According to r2SCAN on HSE06 geometries, the C-vacancy pair (C(N)–V(N)) in hexagonal boron nitride (at the measured lattice, charge +1, spin 1/2, about Cs symmetry, nucleus: B with 2 N at 1.43 to 1.44 Å and 1 C at 1.51 Å, 1.51 Å from the atom with the most spin) has a quadrupole coupling eQVzz/h of ¹¹B of 4.21 MHz and a net spin on the atom (in its Voronoi cell) of 0.019 electrons.